{"compound": "Ge3Ga3Sb3SeS2", "space_group": "P31m", "system": "+2% axial strain in the [11-20] direction", "method": "rVV10", "remark": "without LO-TO splitting", "highest phonon wavenumber at q = 0 (without LO–TO splitting) [cm^-1]": 264}
{"compound": "Cu4CoFeTa2", "space_group": "Cmmm", "method": "DFT (PBEsol)", "formation enthalpy [eV/atom]": -0.01}